First-principles data

Q: What does LDA give for trigonal ReS₃SeW [P3m1, No. 156]?
A: The density of states within about 0.2 eV of the Fermi level is 0.585 states/eV per atom and the largest spin moment on one atom is 0.000 μB.

Q: What does WC give for orthorhombic CoFe₂Pt [Pmmm, No. 47]?
A: The density of states within about 0.2 eV of the Fermi level is 1.120 states/eV per atom, the mean Fermi velocity is 2.821 10⁵ m/s, the spin polarisation near the Fermi level is -46.26 % and the largest spin moment on one atom is 2.633 μB.

Task: estimate the PBEsol result for cubic Cu₃Sn [Fm3̄m, No. 225] (on the lattice of Ni3Sn).
Answer: density of states within about 0.2 eV of the Fermi level 0.190 states/eV per atom and mean Fermi velocity 13.16 10⁵ m/s

Q: What does PBEsol give for rock salt HV [Fm3̄m, No. 225]?
A: The density of states within about 0.2 eV of the Fermi level is 0.775 states/eV per atom and the mean Fermi velocity is 3.104 10⁵ m/s.

Task: estimate the PBE result for TiNiSi4 [P4/mmm] (on the lattice of CoNiSi4).
Answer: density of states within about 0.2 eV of the Fermi level 0.378 states/eV per atom

Q: What does PBEsol give for IrAg2CuAl2 [P-4m2]?
A: The density of states within about 0.2 eV of the Fermi level is 0.343 states/eV per atom.

Task: estimate the PBEsol result for cubic AgCoMnSn [F4̄3m, No. 216] (+1.6% uniaxial strain along [111], other dimensions held).
Answer: density of states within about 0.2 eV of the Fermi level 0.818 states/eV per atom, mean Fermi velocity 3.651 10⁵ m/s, spin polarisation near the Fermi level -39.45 % and largest spin moment on one atom 3.482 μB

Task: estimate the PBEsol result for orthorhombic BaO₆Ru₂Sr [Imm2, No. 44] (at 5 GPa).
Answer: density of states within about 0.2 eV of the Fermi level 0.497 states/eV per atom, spin polarisation near the Fermi level -6.21 % and largest spin moment on one atom 0.873 μB

Task: estimate the LDA (VWN) result for cubic CHgRu₃ [Pm3̄m, No. 221] (on the lattice of Fe3HgC).
Answer: density of states within about 0.2 eV of the Fermi level 1.107 states/eV per atom

Task: estimate the PBE result for D019 SnTi₃ [P6₃/mmc, No. 194] (+4.5% shear strain between [11-20] and [0001]).
Answer: density of states within about 0.2 eV of the Fermi level 1.036 states/eV per atom

Q: What does WC give for monoclinic Bi₃Ga₂In₂Sb [Pm, No. 6] (remark: doubtful)?
A: The density of states within about 0.2 eV of the Fermi level is 0.277 states/eV per atom.

Q: What does PBEsol give for K2FeCoSe4 [C2] (-1.2% biaxial strain in the (001) plane)?
A: The density of states within about 0.2 eV of the Fermi level is 0.482 states/eV per atom, the spin polarisation near the Fermi level is 86.20 % and the largest spin moment on one atom is 2.700 μB.